Simulation summary

r²SCAN gives OsRbCsO$_{4}$ (space group No. 82) an elastic constant C33 of 18.24 GPa, an elastic constant C44 of 1.49 GPa and a Poisson's ratio (Hill average) of 0.412. MS1 gives Ca$_{5}$SrTe$_{6}$ (space group No. 12) (remark: doubtful) a mean electron mass of 0.37 electron masses. r²SCAN gives GeSi$_{13}$ (space group No. 8) (at 0.5 gigapascals) (remark: doubtful) a mean electron mass of 0.26 electron masses. vdW-DF-cx predicts that Sn2Si5C (space group P3m1) has a density of states within about 0.2 eV of the Fermi level of 0.260 states/eV per atom. rVV10 gives BiSb3P4S4 (space group P1) an energy of formation of -0.10 eV per atom. HSE06+D3 gives C14H6Mn2O6 (space group P-1) a longest distance from H to its first shell of neighbours of 1.079 Å. r²SCAN gives MgCdZn2S4 (space group R3m) (-0.75% biaxial strain in the (0001) plane) a hole mass (harmonic mean over directions) of 0.590 m_e, an energy relative to the unstrained cell of 1.035 meV/atom and a mean in-plane stress, positive in tension of -0.909 GPa. GGA-PBEsol predicts that ordered Mg$_{0.25}$Cd$_{0.25}$Hg$_{0.5}$Se (space group No. 121) (+1% (110) biaxial strain) has an energy relative to the unstrained cell of 1.213 meV/atom and a mean in-plane stress, positive in tension of 0.740 GPa. PET-OMat-S (machine-learned potential) predicts that K2HfHF5 (space group Amm2) (at 8 GPa) has a volume of 12.4 Å³ per atom. LDA predicts that cesium hexafluorostannate (Cs$_{2}$SnF$_{6}$) (space group No. 225) has a bulk modulus of 23 GPa. MACE-MPA-0 (machine-learned potential) gives Al$_{5}$Ti$_{2}$ (space group No. 166) a volume of 16.6 Å³ per atom. GGA-PBEsol predicts that B20 CrGe (space group P213) has a net moment of 0.37 μB per atom. r²SCAN predicts that Zr$_{5}$TiC$_{6}$ (space group No. 12) has a volume of 12.6 Å³ per atom. rev-vdW-DF2 gives Sb$_{3}$SeS (space group No. 63) an energy of formation of 0.04 eV per atom. BLYP predicts that SnCu$_{2}$Mn (space group No. 139) (remark: not the ground state) has a net moment of 0.00 μB per atom. In the lab, SnCu2Mn (Fm-3m) shows a saturation moment per atom of 1.02 μB. r²SCAN gives IrV$_{5}$ (space group No. 65) (+1.5% (100) biaxial strain) a volume of 13.5 Å³ per atom.